Task: estimate the DFT-r2SCAN result for interstitial O near the a-HfO₂/a-In₂O₃ interface (1.4 Å from interface 1 in a-In₂O₃, coordinated by 2 In and 1 O in the +2 charge state and by 4 In in the -2 charge state) (remark: one site in one model; a metastable level in HSE06; the glass itself may hold the carrier; includes a wider rearrangement of the stack; the defect moves or rebonds away from this site; not converged with the cell's size; its depth differs with its charge; the same calculation in HSE06 missed its lab check).
Answer: Et − Ev (+2/+1), a-In₂O₃ 0.50 eV